DFT results

clean (0001) surface of cobalt, reaction Ru(EtCp)2 → C14H17Ru* + H* (by C-H scission; Ru(EtCp)2 = bis(ethylcyclopentadienyl)ruthenium) at a full inhibitor layer of butylphosphonic acid (bound by BuPO3H2 → PC4H10O3* + ½ H2; 5.4 per nm²), less one molecule per cell,, 1.47 nm² cell; r²SCAN+rVV10; net Bader charge of the reacting Co atom at the TS 0.14 e; net Bader charge of the reacting C atom at the TS -0.17 e; net Bader charge of the reacting H atom at the TS -0.19 e
wurtzite CoO(0001) with 5.7 bridging OH per nm² (a model of cobalt's native oxide), reaction HfCl4 → HfCl3* + Cl* at a full inhibitor layer of 3-hexyne (bound by hexyne + H* → C6H11*; 2.8 per nm²), less one molecule per cell,, 1.40 nm² cell; r²SCAN+rVV10; net Bader charge of the reacting Co atom at the TS 1.23 e; net Bader charge of the reacting O atom at the TS -1.29 e; net Bader charge of the reacting Hf atom at the TS 2.55 e; net Bader charge of the reacting Cl atom at the TS -0.68 e
methylated amorphous SiO2 (a model of SiOCH), with 2.8 Si-CH3 and 1.4 OH per nm², carrying the product of O-H* + CoCp(CO)2 → O-Co(CO)2* + CpH, reaction Co(CO)2* + H2 → Co(CO)(H2)* + CO (with the co-reactant's H-H bond parted), 1.45 nm² cell; r²SCAN+rVV10 (remark: one patch of a glass that a learned potential made; the saddle covers only an earlier part of the step; the slab may have a lower form); net Bader charge of the reacting Co atom at the TS 0.82 e; net Bader charge of the reacting C atom at the TS 1.08 e